MnBiSbTe4, two-dimensional crystal, +3.6% biaxial strain in its plane; r²SCAN+rVV10; m_e*: 0.11 mₑ
InGa2BN4 (space group P3m1); rev-vdW-DF2; m_e*: 0.18 mₑ